First-principles data

Calculations on the intermetallic HgBi$_2$(10$\bar{1}$0) surface (space group P$\bar{3}$m1) (15.6-Å-thick slab) with v2-sregTM yield an E$_{vac}$ − E$_F$ of 4.17 eV.
With DFT-LDA, we obtain for the (100) surface of CoPtCu (space group I4mm) (4.0 Å film) an E$_{vac}$ − E$_F$ of 5.19 eV.
With DFT (PBEsol), we obtain for the intermetallic CoCu(10$\bar{1}$1) surface (space group R$\bar{3}$m) (6.4-Å-thick slab) an E$_{vac}$ − E$_F$ of 4.83 eV.
Calculations on the intermetallic Ag$_7$Cu$_2$(100) surface (space group C2/m) (17.3-Å-thick slab) with BEEF-vdW yield an E$_{vac}$ − E$_F$ of 4.39 eV.
Calculations on a film, in (110) orientation, of intermetallic Ta$_2$NbRu$_2$Cu (around 8 Å in thickness) with DFT (r2SCAN) yield an E$_{vac}$ − E$_F$ of 4.43 eV.
With DFT (PBEsol), we obtain for the (110) surface of NbAlC (space group P4/nmm) (4.4 Å film) an E$_{vac}$ − E$_F$ of 3.71 eV.
With MS-PBEl, we obtain for the intermetallic MgRh$_3$In$_2$(10$\bar{1}$0) surface (space group P$\bar{3}$m1) (15.5-Å-thick slab) an E$_{vac}$ − E$_F$ of 4.22 eV.
Calculations on the (001) facet of magnesium cobalt germanide MgCo$_4$Ge$_6$ (space group I$\bar{4}$2m) (12.9-Å-thick slab) with DFT-LDA yield an E$_{vac}$ − E$_F$ of 4.90 eV.